Computed values

Calculations on BaMnOsO6 (P312) (spins up-up-down) with LDA yield a largest spin moment on one atom of 2.457 μB.

Calculations on CaMnSb<sub>2</sub> (P4/nmm) ((001) plane strained biaxially by -1.5%) with AM05 yield a largest spin moment on one atom of 3.881 μB.